First-principles data

1. hexagonal BeHfSi (P63/mmc), Ge dopant on a Si site (Ge_Si), substitution level 1/24: HSE06 energy of substitution 0.31 eV